## Co4NiGe2 [R-3m], +0.75% isotropic strain within the (0001) plane
DFT-HSE06 results
net magnetic moment μ: 0.9 μB/atom

## LaPS [Pnma]
DFT-HSE06 results
mean atomic volume: 23 Å3/atom

## Co6BaAs2 [P4/mmm]
DFT-PBEsol results
cell length a: 3.689 Å
c-axis length: 9.807 Å
mass density: 7.973 g/cm^3
mean distance to the closest neighbouring atom: 2.438 Å
distance from arsenic to the closest atom in its first coordination shell: 2.310 Å
longest As bond length in the first coordination shell: 2.310 Å

## MoTaTi2C3 [P-1], (010) biaxial strain, ε_∥ = +1%, ε_⊥ = 0
DFT-r2SCAN results
mean distance to the closest neighbouring atom: 2.114 Å
distance from carbon to the closest atom in its first coordination shell: 2.099 Å
longest C bond length in the first coordination shell: 2.252 Å